Computed values

## CuAuSn8 (C222), +1.6% biaxial strain in the (010) plane, other dimensions held
r2SCAN results
E(ε) − E(0): 4.933 meV per atom
average of the two in-plane principal stresses (tension taken as positive): 1.952 GPa

## USiS (P4/nmm), +0.8% biaxial strain in the (001) plane
PET-OMat-S (machine-learned potential) results
E(ε) − E(0): 2.174 meV per atom
average of the two in-plane principal stresses (tension taken as positive): 2.252 GPa

## GeSb2SeTe3 (Pm), -2% biaxial strain in the (001) plane
rev-vdW-DF2 results
E(ε) − E(0): 5.649 meV per atom
average of the two in-plane principal stresses (tension taken as positive): -1.529 GPa

## chalcopyrite ZnSiP2 (I-42d), -2.4% biaxial strain in the (110) plane
PET-OMat-S (machine-learned potential) results
E(ε) − E(0): 12.95 meV per atom
average of the two in-plane principal stresses (tension taken as positive): -4.578 GPa

## GaCoGe (Pnma), -2.25% biaxial strain in the (001) plane, other dimensions held
MACE-MPA-0 (machine-learned potential) results
E(ε) − E(0): 13.14 meV per atom
average of the two in-plane principal stresses (tension taken as positive): -6.806 GPa

## Rb4TeSSe4 (Cm), +2.4% biaxial strain in the (100) plane, other dimensions held
PBEsol results
E(ε) − E(0): 3.826 meV per atom
average of the two in-plane principal stresses (tension taken as positive): 0.756 GPa

## chalcopyrite cadmium tin arsenide, +2% uniaxial strain along [100]
MACE-MPA-0 (machine-learned potential) results
E(ε) − E(0): 0.953 meV per atom
applied uniaxial stress (σ > 0 for tension): 0.532 GPa

## Ag2CeK2S4 (C2/m), -3% uniaxial strain along [001]
PBEsol results
E(ε) − E(0): 3.608 meV per atom
applied uniaxial stress (σ > 0 for tension): -1.490 GPa

## HfZr4SiN2 (P-6m2), +2.4% biaxial strain in the (0001) plane
MACE-MPA-0 (machine-learned potential) results
E(ε) − E(0): 15.49 meV per atom
average of the two in-plane principal stresses (tension taken as positive): 6.147 GPa

## β-mercury sulfide (F-43m), -3.6% uniaxial strain along [111]
Stillinger-Weber (force field) results
E(ε) − E(0): 7.825 meV per atom
applied uniaxial stress (σ > 0 for tension): -2.701 GPa

## elpasolite GaKCs2F6, +3% uniaxial strain along [001], other dimensions held
PET-OMat-S+D3(BJ) (machine-learned potential) results
E(ε) − E(0): 3.186 meV per atom
applied uniaxial stress (σ > 0 for tension): 1.695 GPa

## AuNaC2 (P4/mmm), +2% biaxial strain in the (001) plane
PET-MAD-S 1.6 (machine-learned potential) results
E(ε) − E(0): 2.865 meV per atom
average of the two in-plane principal stresses (tension taken as positive): 1.245 GPa

## Zr3Au2In (P4/mmm), +2% uniaxial strain along [001]
r2SCAN results
remark: doubtful
E(ε) − E(0): 2.492 meV per atom

## Sn3Np (Pm-3m), +4.5% biaxial strain in the (001) plane
PET-OMat-S (machine-learned potential) results
E(ε) − E(0): 14.95 meV per atom
average of the two in-plane principal stresses (tension taken as positive): 2.620 GPa

## B5AlP5As (P3m1), +3% uniaxial strain along [11-20]
PET-OMat-S (machine-learned potential) results
E(ε) − E(0): 8.912 meV per atom
applied uniaxial stress (σ > 0 for tension): 7.022 GPa

## Mo2STe3 (P3m1), +2% biaxial strain in the (0001) plane
LDA results
E(ε) − E(0): 10.26 meV per atom
average of the two in-plane principal stresses (tension taken as positive): 3.544 GPa

## mercury telluride (F-43m), -3% biaxial strain in the (110) plane, other dimensions held
LDA results
E(ε) − E(0): 22.01 meV per atom
average of the two in-plane principal stresses (tension taken as positive): -3.694 GPa

## Pd3Fe5Cr2 (P2/m), +3.38% shear strain between [001] and [010]
CHGNet 0.3.0 (machine-learned potential) results
E(ε) − E(0): 0.907 meV per atom
tangential stress: 0.666 GPa

## Pt4SnS3Se7 (P3m1), -2.25% biaxial strain in the (0001) plane, other dimensions held
r²SCAN+D3(BJ) results
E(ε) − E(0): 15.98 meV per atom
average of the two in-plane principal stresses (tension taken as positive): -5.544 GPa

## NiOF3 (C2/m), -2.4% uniaxial strain along [010]
r²SCAN+rVV10 results
remark: doubtful
E(ε) − E(0): 2.523 meV per atom

## Sn6Ru5Co (C2/m), -2.4% biaxial strain in the (001) plane
r2SCAN results
remark: doubtful
E(ε) − E(0): 14.57 meV per atom
average of the two in-plane principal stresses (tension taken as positive): -4.410 GPa

## ReSnNb2Se8 (Cm), +0.75% uniaxial strain along [010]
r²SCAN+rVV10 results
E(ε) − E(0): 0.431 meV per atom
applied uniaxial stress (σ > 0 for tension): 0.824 GPa

## cesium uranate (I4/mmm), +0.75% biaxial strain in the (001) plane
r²SCAN+D3(BJ) results
E(ε) − E(0): 1.101 meV per atom
average of the two in-plane principal stresses (tension taken as positive): 1.127 GPa

## AlB2-type yttrium disilicide, +2% uniaxial strain along [0001]
PBEsol results
remark: doubtful
E(ε) − E(0): 2.684 meV per atom